compound; symmetry; case; theory; net moment [μB/atom]
orthorhombic Cr8MnO16Zn3; C222; -; PBE+U; 0.18
rhombohedral CdCuO2; R3m; [0001] axis strained uniaxially by +1%; WC; 0.00